| Compound | Symmetry | System | Functional | Remark | Result |
|---|---|---|---|---|---|
| H-covered Si(100)-p(2×1) with all dimers doubly occupied (one H per dimer Si) | - | O atom (in C3H9HfO3; bonded to C and Hf; one of 3 alike) of the adsorbed product of the step Si-H* + Hf(OMe)4 → Si-Hf(OMe)3* + MeOH, coverage 0.85 per nm² | PBEsol ΔSCF on r2SCAN+rVV10 geometries | its lab check passed, but had no case like this; the product may have lower forms | BE(O 1s) relative to E_vac of the surface prior to adsorption (single-line experimental calibration) 536.79 eV |
| 5-atom Pd cluster on the bare m-HfO2(-111) surface | - | lowest form found, unreacted with the surface | rev-vdW-DF2 | the same calculation in r2SCAN+rVV10 missed its lab check | energy per atom to break the cluster up completely into isolated adatoms on the surface 0.69 eV; reaction energy for cluster(N) → cluster(N−1) + isolated adatom, all adsorbed 1.08 eV; E_form per atom (vs. bulk metal) 1.28 eV; binding energy per atom relative to free atoms (positive = bound) 2.74 eV; energy required to break up into separate 3- and 2-atom clusters on the surface 2.20 eV |
| (La, Al) co-substituted perovskite SrTiO3 (1 La on Sr sites and 1 Al on Ti sites per 4 formula units) | - | lowest arrangement found, (110) film at 0% biaxial strain, space group P1, pseudocubic axes a ≤ b | LDA | not checked against measurements; for one orientation of the dopants | cell parameter a 3.819 Å; unit-cell dimension b 3.825 Å; cell parameter along the c axis 3.825 Å; cell volume divided by the number of formula units 55.87 Å^3; mean bridging-anion bond angle between neighbouring octahedra 169.6 °; maximum angular distortion of the unit cell from 90° 0.1 ° |
| Rh (rhodium) | Fm-3m, no. 225 | substitutional Au (Rh site) at the 1/2⟨110⟩ dislocation of 60° character, Burgers vector 1/2⟨110⟩, line along ⟨110⟩, glide plane (111), one defect per 8.0 Å of line | RPBE on PBEsol geometries | the same calculation in r2SCAN missed its lab check in other metals | defect–dislocation interaction energy, with attraction counted as positive 0.43 eV |
| V_O + 2F near the interface of a-Al2O3 on bixbyite In2O3(001) | - | 1.9 Å into the amorphous Al2O3 from interface 1 | HISS | one site in one model; includes a wider rearrangement of the stack; a lower structure may be missing; not checked against measurements | ΔEr (exothermic if negative) for passivation with F2 molecules as the atom source or sink, at εF = midgap of In2O3 (bixbyite) -4.25 eV; passivation reaction energy (negative if exothermic) from 2 HF, releasing H2 (Fermi level at mid-gap of bixbyite In2O3) 1.83 eV |
| Li2PtSb | F-43m, no. 216 | - | RPBE + Boltzmann transport with electron-phonon scattering | the same calculation in r2SCAN missed its lab check on Hall coefficients for a constant mean free path | weak-field ordinary Hall coefficient at 295 K 2.18 ×10⁻¹⁰ m³/C; 295 K carrier Hall mobility (phonon scattering only) 10 cm²/Vs |
| short-circuited CoAl(110)/wurtzite GaN(0001)/CoAl(110) capacitor | - | 8 cation planes thick, CsCl-type CoAl strained to fit the film, abrupt single-domain model, planes counted from the interface that the polarization points away from | r2SCAN+rVV10 | not checked against measurements | out-of-plane polar cation–anion displacement δz in cation plane 1 0.67 Å; out-of-plane polar cation–anion displacement δz in cation plane 2 0.65 Å; out-of-plane polar cation–anion displacement δz in cation plane 3 0.65 Å; out-of-plane polar cation–anion displacement δz in cation plane 4 0.65 Å; out-of-plane polar cation–anion displacement δz in cation plane 5 0.65 Å; out-of-plane polar cation–anion displacement δz in cation plane 6 0.65 Å |
| Ni(CO)4(ads) on (Al,Ni)-terminated NiAl(110) with C2H5(ads) already present at 4.3 nm⁻² | - | 0.94 nm² cell | RPBE//rev-vdW-DF2 | the same calculation in rev-vdW-DF2 missed its lab check on clean surfaces; it binds differently on the clean surface | adsorption energy difference from the bare surface (positive if weaker) 0.05 eV |